HSE06 on r2SCAN geometries gives a Zn atom (bonded to 5 O; 3.84 Å from the defect) at interstitial H (charge -1; as H on metal; nearest metals In at 1.8 Å, Zn at 1.9 Å, Zn at 2.5 Å, Zn at 3.0 Å and Zn at 3.0 Å) in a-In–Ga–Zn–O with cation ratio In:Ga:Zn = 1:3:6 (remark: such values missed their lab check; a learned potential made the glass; usually not the lowest form at this charge) a zinc-67 quadrupolar coupling C_Q of -6.8 MHz.

RPBE on r2SCAN geometries predicts that substitutional B on the Zr site in amorphous ZrB2 (averaged over sites) (remark: not checked against measurements; a learned potential made the glass) has a ΔE_sub, reference: bulk B, bulk Zr of 3.38 eV.

DD-PBE0 on HSE06 geometries gives Tc on Zr's site in monoclinic ZrO2 [P21/c] (charge -3, spin 1, about C1 symmetry, nucleus: Zr with 7 O at 2.05 to 2.29 Å, 3.19 Å from the atom with the most spin) (remark: not checked against measurements; this charge is never the stable one; the ground state is unsure) a C_Q(⁹¹Zr) of -26.4 MHz.

r2SCAN with half a core hole gives an O atom (neighbours Ga at 1.83 Å (which has 4 O), In at 2.06 Å (5 O), In at 2.15 Å (5 O)) in a-In-Ga-O (cation ratio In:Ga = 1:2) (pristine, quenched model 5, 1 eV broadening, energies calibrated against the measured ZnO peak) (remark: not checked against measurements; a learned potential made the glass) an O K-edge XAS peak cross-section (1st of 5 peaks) of 1.08 Mb, an O K-edge absorption cross section at the 2nd of 5 peaks of 1.05 Mb, an O K-edge NEXAFS cross section at the 3rd of 5 maxima of 0.80 Mb, an O K-edge XAS intensity at the top of peak 4 of 5 (as a cross section) of 0.47 Mb and an O K-edge XAS intensity at the top of peak 5 of 5 (as a cross section) of 0.50 Mb.

RPBE//r2SCAN+rVV10 predicts that the reaction O-WCl4* + H2O2 → O-WCl3(OOH)* + HCl (co-reactant's ligand exchange; following O-H* + WCl5 → O-WCl4* + HCl; the grafted W is bonded to one O and one OH of the surface) on α-cristobalite SiO2(101) terminated by 4.9 non-geminal single silanol groups per nm² (1.63 nm² slab cell) (remark: not checked against measurements) has an energy of adsorption before reaction, with negative values for bound states of -0.76 eV, a reaction energy from separated reactants to separated products of -0.40 eV, a reaction energy from separated reactants to separated products, best site found of -0.14 eV, an energy of the adsorbed products relative to the separated reactants, before desorption of -0.47 eV and a desorption energy E_des (gaseous product) of 0.07 eV.

rev-vdW-DF2//r2SCAN+rVV10 gives the etch step XeF2(g) → 2 F (each on 1 In) + Xe (near the surface, with no covalent bond to it) (XeF2 breaking its Xe-F bond) on bare InP(110) (1.47 nm² cell) (remark: not checked against measurements) a barrier height measured from the adsorbed state of 0.00 eV, a ΔE_TS (relative to the separated reactants) of -0.59 eV and a reverse barrier of 2.70 eV.

optB86b-vdW on r2SCAN geometries predicts that La migration by the vacancy mechanism in Nb4N3 [I4/mmm] (on Nb's site, paired with a vacancy of Nb, rich limits set by the pure elements or spontaneous vacancies, ignoring other compounds) (remark: the same calculation in r2SCAN missed its lab check; diffusion in real samples may be far faster) has an activation energy of diffusion with equilibrium vacancies, Nb-rich of 5.16 eV and an activation energy of diffusion with equilibrium vacancies, N-rich of 3.15 eV.

ωB97M-V/SMD//B3LYP-D4 gives the fourth transition state in the aqueous oxidation of the Ge-Si bond of Ge(SiH3)F2-SiH3 (a cluster model of SiGe) by HO2⁻ (3 further explicit waters, etchant at 1 mol/L, multistep oxidation; at this point: Ge-O forms and O-O breaks) an IAO charge on the central Ge atom of 0.59 e, an intrinsic atomic orbital (IAO) charge of the departing silicon of 1.03 e and a Wiberg index of the developing Ge···O bond of 0.19.

r²SCAN gives NTa [P-62m, #189] (ε polymorph, pulled along [10-10] with the five other stress components held at zero) a length of the most stretched Ta–N bond at 12.5% tensile strain of 2.146 Å, a length of the most stretched Ta–N bond at 15% tensile strain of 2.166 Å, a length of the most stretched Ta–N bond at 17.5% tensile strain of 2.185 Å, a length of the most stretched Ta–N bond at 20% tensile strain of 2.198 Å, a length of the most stretched Ta–N bond at 22.5% tensile strain of 2.212 Å and a length of the most stretched Ta–N bond at 25% tensile strain of 2.209 Å.

ωB97M-V/SMD//B3LYP-D4 with 12 explicit outer waters and a learned potential's vibrations gives the aqueous conversion of [Hf(C2H4NO2)(OH)2(H2O)3]⁺ (pentagonal bipyramidal, singlet, ligand bound by 1 amine N and 1 carboxyl O) to [Hf(C2H5NO2)(OH)3(H2O)2]⁺ (octahedral, singlet, ligand bound by 1 carboxyl O, protonated at amine N) (balanced by liquid water; ligand, in any protonation state: glycinate) (remark: not checked against measurements; unsure by about 10 kJ/mol) a standard-state Gibbs free energy change (25 °C) of 34.0 kJ/mol.

PBEsol ΔSCF on r2SCAN+rVV10 geometries predicts that a C atom (in C16H41HfN4; bonded to 3 H and C; one of 8 alike) of reacted Hf(NEt2)4 (turned into C16H41HfN4 (with H from the slab, on O)) on Si(100)-(2×1) slab with one OH at the same end of every dimer in a row and one H at the opposite end (surface coverage 0.42 nm⁻²) (remark: its lab check passed, but had no case like this; the surface is metastable, as it has a lower form; other products may be lower) has an E_B(C 1s) (adsorbate-free surface E_vac = 0, calibrated to one experimental line) of 289.58 eV.

r2SCAN+rVV10//rev-vdW-DF2 predicts that the reaction Si2H6* → 2 SiH3* on Ni-terminated δ-Ni2Si(100) (axes b < a < c) precovered with 2.9 PF3 per nm² (simulation cell of 1.05 nm² in the surface plane) (remark: the same calculation in rev-vdW-DF2 missed its lab check on clean surfaces' barriers; the layer rearranges into a higher form than its reference, and a lower one may exist; it may split as it lands; the barrier may be too high, as the path starts above the reactants' lowest state; the saddle has no imaginary mode on a rigid slab; the barrier may be too low, as DFT didn't follow the whole path; an earlier saddle may be higher) has a barrier height from the adsorbed reactant to the transition state of 0.88 eV.

r2SCAN on HSE06 geometries predicts that a Cr interstitial defect (Cr(i)) in zinc-blende Si0.5Ge0.5 [F-43m, #216] (an ordered alloy, charge +1, spin 5/2, about Td symmetry, nucleus: Cr with 4 Si at 2.51 Å and 6 Ge at 2.81 to 2.82 Å, part of the defect and with the most spin) has a ∫(ρ↑ − ρ↓) dV over the atom's Voronoi cell of 3.914 electrons.

HSE06 on r2SCAN geometries predicts that an In atom (bonded to 5 O; 2.66 Å from the defect) at interstitial H (charge +1; as a hydroxyl; nearest metals Ga at 2.5 Å, In at 2.7 Å, Zn at 2.7 Å, Zn at 2.7 Å and Zn at 2.9 Å) in a-In–Ga–Zn–O with cation ratio In:Ga:Zn = 1:1:2 (remark: such values missed their lab check, which had only other elements; a learned potential made the glass) has a ¹¹⁵In quadrupolar coupling constant C_Q of 263 MHz.

HSE06 on r2SCAN geometries gives interstitially incorporated Ag in amorphous Si4O5N2 (charge state q = +1, electron chemical potential at midgap, average over the cells' most stable sites) (remark: not checked against measurements; a learned potential made the glass) a solution energy relative to a free silver atom of -0.83 eV.

DD-r2SCAN + one-dimensional multiphonon theory with HSE06 coupling gives Al on Si's site next to a vacancy of C in 4H-SiC [P63mc] (on the hexagonal site of C and the quasi-cubic site of Si, net spin 1 μB at charge 0 and 0 μB at charge -1) (remark: the spin is unsure; a lower electronic state was found; such values missed their lab check badly, and real capture can be far faster) a σ_n(T = 300 K) for direct multiphonon capture of an electron at a defect of charge 0 of 6.1e-15 cm².

ωB97X-D3(BJ) gives the gas-phase reaction RhF5I + HI → RhF4I2 + HF a r(H-I) for the reacting bond of reactant 2 of 1.61 Å and a Mayer bond order of the reacting H-I bond in the second reactant of 0.99.

r2SCAN with HSE06 band edges predicts that Mn on Zn's site in MgZnO2 [Pmc21] (an ordered alloy, in the growth that favours it most, with chemical potentials relative to the elements of -0.68 eV for Mn and 0 eV for Zn) (remark: the host itself is unstable; the chemical potentials are unsure; not checked against measurements) has a formation energy in the +2 charge state with the Fermi level at the valence band maximum of -2.57 eV, a formation energy in the +1 charge state with the Fermi level at the valence band maximum of -1.68 eV, a formation energy in the 0 charge state with the Fermi level at the valence band maximum of 0.17 eV and a defect formation energy at mid-gap of 0.17 eV.

r2SCAN+rVV10//rev-vdW-DF2 predicts that the reaction SiHCl3* → SiCl3* + H* on Si-terminated tetragonal MoSi2(112) precovered with 1.8 C6H6 per nm² (1.65 nm² cell) (remark: the same calculation in rev-vdW-DF2 missed its lab check on clean surfaces' barriers; only an estimate, as no saddle converged) has a barrier height from the adsorbed reactant to the transition state of 0.58 eV.

r2SCAN+rVV10 gives a surface Al atom (bonded to 3 N, and to F of the adsorbate; 0.2 Å above the adsorbate-free surface's top heavy atom) beside reacted MoF6 (split into F4Mo (on Al and N) and 2 × F (on Al)) on pristine AlN(10-10) (surface coverage 1.08 nm⁻²) (remark: other products may be lower) a shortest Al–N bond length of 1.81 Å, a longest Al–N bond length of 1.97 Å and a substrate–adsorbate bond distance d(Al–F) of 1.66 Å.

HSE06 on r2SCAN+rVV10 geometries gives Zn-doped wurtzite BeO with Zn on 16.7% of cation sites (unstressed, disorder represented by a single Be40Zn8O48 quasirandom cell) (remark: this method missed its lab check) a calculated electronic band gap (counting any defect levels) of 6.74 eV.

r2SCAN-D4//ωB97X-D3(BJ) gives the gas-phase insertion MoH2(EtCp)2 + SiH2 → MoH(EtCp)2(SiH3) (remark: the same calculation in ωB97M-V missed its lab check on transition metals' reaction enthalpies) a ΔH of reaction at 298 K of -283.6 kJ/mol.

HISS predicts that hydrogen interstitial near the heterointerface of an amorphous HfO2 film on amorphous In2O3 (host a-HfO2, depth from interface 1: 3.4 Å, bonded neighbors: 1 O at q = +1, 2 Hf at q = -1, Fermi level: VBM of a-In2O3, reservoir: H2 molecules) (remark: one site in one model; not converged with the cell's size; its depth differs with its charge; not checked against measurements) has an E^f (q = -1) of 3.36 eV.

HSE06 on r2SCAN geometries gives an In atom (bonded to 6 O at 2.10 to 2.25 Å) in a-In–Ga–Zn–O with cation ratio In:Ga:Zn = 5:1:6 (no defects, quench #6) (remark: such values missed their lab check, which had only other elements; a learned potential made the glass; the sign means little, as η is near 1) a ¹¹⁵In quadrupolar coupling constant C_Q of -147 MHz.